At the SG4 level, Zr4GeC2As in #187 (remark: doubtful: the average over energy may be far from the value at the Fermi level itself, and can even change the other way) shows a density of states within about 0.2 eV of the Fermi level of 0.364 states/eV per atom.
At the DFT (r2SCAN) level, InAu5 in #123 shows a density of states within about 0.2 eV of the Fermi level of 0.332 states/eV per atom, a Drude plasma energy (mean over directions) of 7.595 eV, a Drude plasma energy (in the basal plane) of 7.799 eV, a Drude plasma energy (along c) of 7.169 eV, a resistivity times mean free path, ρλ (mean over directions) of 10.08 10⁻¹⁶ Ω m² and a resistivity times mean free path, ρλ (in the basal plane) of 9.739 10⁻¹⁶ Ω m².